Q: What does MACE-MPA-0 (machine-learned potential) give for Mg4Cd2TeSe5 (No. 1) (uniaxial strain ε = +2% along [001])?
A: The E_strained − E_unstrained is 1.597 meV atom⁻¹ and the uniaxial stress (+ tensile, − compressive) is 0.888 GPa.

Q: What does PET-OMat-S (machine-learned potential) give for Y3AsTe2 (No. 164) (+0.75% (0001) biaxial strain)?
A: The E_strained − E_unstrained is 0.591 meV atom⁻¹ and the average in-plane stress (tensile positive) is 0.450 GPa.

Task: estimate the DFT (LDA) result for tetradymite (Bi2Te2S) (No. 166) (uniaxial strain ε = -2% along [11-20]).
Answer: E_strained − E_unstrained 2.318 meV atom⁻¹ and uniaxial stress (+ tensile, − compressive) -1.264 GPa

Task: estimate the DFT-PBEsol result for Al3PAs2 (I-4m2) (+2% biaxial strain in the (001) plane).
Answer: E_strained − E_unstrained 5.971 meV atom⁻¹ and average in-plane stress (tensile positive) 2.139 GPa

Task: estimate the r²SCAN+D3(BJ)-ATM result for TiSi3C4 (Pmm2) (+1% biaxial strain in the (001) plane, other dimensions held).
Answer: E_strained − E_unstrained 3.258 meV atom⁻¹ and average in-plane stress (tensile positive) 4.682 GPa

Q: What does DFT-r2SCAN give for BaNiF6 (No. 166) (+2% strain along [1-100], no Poisson relaxation)?
A: The E_strained − E_unstrained is 1.432 meV atom⁻¹ and the uniaxial stress (+ tensile, − compressive) is 1.611 GPa.

Q: What does r²SCAN+D4 give for K4ZnSb2 (No. 166) (+2% (10-10) biaxial strain, out-of-plane dimension fixed)?
A: The E_strained − E_unstrained is 3.723 meV atom⁻¹ and the average in-plane stress (tensile positive) is 0.671 GPa.

Q: What does EAM (force field) give for TaMo5 (No. 65) (+1% (001) biaxial strain)?
A: The E_strained − E_unstrained is 4.107 meV atom⁻¹ and the average in-plane stress (tensile positive) is 4.048 GPa.